Simulation summary

compound & space group & theory & c$_{44}$ [GPa] & Poisson's ratio from the Hill-averaged bulk and shear moduli & Vickers hardness predicted by an empirical model [GPa] & isotropic aggregate V$_{P}$ [km s⁻¹] & aggregate shear-wave velocity V$_{S}$ [km s⁻¹] & Debye temperature derived from elastic moduli [K] \\
\hline
Ga$_{5}$P$_{2}$AsSb$_{2}$ & I-4m2, #119 & PET-OMAD-S+D3(BJ) (machine-learned potential) & 44.09 & 0.288 & 5.025 & 4.610 & 2.514 & 293.6 \\